Calculated properties

| Compound | Method | Remark | Result |
|---|---|---|---|
| the gas-phase protolysis Ga(CH3)F2 + HF → GaF3 + CH4 | transition-state theory with Eckart tunneling on CCSD(T)//ωB97X-D3(BJ) | the same calculation in ωB97M-V missed its lab check on rates; its basis overbinds saddles with such heavy atoms, so the barrier is probably too low | log10 of the bimolecular rate constant in cm³/(molecule·s) at 100 °C (high-pressure limit) -21.1; log10 of the bimolecular rate constant in cm³/(molecule·s) at 200 °C (high-pressure limit) -19.5; log10 of the bimolecular rate constant in cm³/(molecule·s) at 300 °C (high-pressure limit) -18.3; log10 of the bimolecular rate constant in cm³/(molecule·s) at 400 °C (high-pressure limit) -17.5 |
| isolated-molecule (gas-phase) reaction Al(CH3CH(CH3)O)(CH3)2 + CH3SH → Al(CH3CH(CH3)O)(CH3S)(CH3) + CH4 | transition-state theory with Eckart tunneling on PBE0-D3(BJ)//ωB97X-D3(BJ) | the same calculation in ωB97M-V missed its lab check on rates | log10 of the bimolecular rate constant in cm³/(molecule·s) at 100 °C (high-pressure limit) -16.7; log10 of the bimolecular rate constant in cm³/(molecule·s) at 200 °C (high-pressure limit) -16.4; log10 of the bimolecular rate constant in cm³/(molecule·s) at 300 °C (high-pressure limit) -16.2; log10 of the bimolecular rate constant in cm³/(molecule·s) at 400 °C (high-pressure limit) -16.1 |
| protolytic elimination of CH4 from Sn(CH3)3(NH2) + NH3 to form Sn(CH3)2(NH2)2 in the gas phase | transition-state theory with Eckart tunneling on r²SCAN-D4//ωB97X-D3(BJ) | the same calculation in ωB97M-V missed its lab check on rates | log10 of the bimolecular rate constant in cm³/(molecule·s) at 100 °C (high-pressure limit) -33.7; log10 of the bimolecular rate constant in cm³/(molecule·s) at 200 °C (high-pressure limit) -29.5; log10 of the bimolecular rate constant in cm³/(molecule·s) at 300 °C (high-pressure limit) -26.7; log10 of the bimolecular rate constant in cm³/(molecule·s) at 400 °C (high-pressure limit) -24.7 |
| gas-phase protolysis Ni(CH2CHCH2)Cp + PH3 → Ni(PH2)Cp + CH3CHCH2 | transition-state theory with Eckart tunneling on PW6B95-D3(BJ)//ωB97X-D3(BJ) | the same calculation in ωB97M-V missed its lab check on rates; needs a change of spin, so may be far slower | decadic logarithm of the infinite-pressure rate coefficient in cm³ s⁻¹ molecule⁻¹ for the singlet route at 100 °C -23.7; decadic logarithm of the infinite-pressure rate coefficient in cm³ s⁻¹ molecule⁻¹ for the singlet route at 200 °C -21.7; decadic logarithm of the infinite-pressure rate coefficient in cm³ s⁻¹ molecule⁻¹ for the singlet route at 300 °C -20.3; decadic logarithm of the infinite-pressure rate coefficient in cm³ s⁻¹ molecule⁻¹ for the singlet route at 400 °C -19.2 |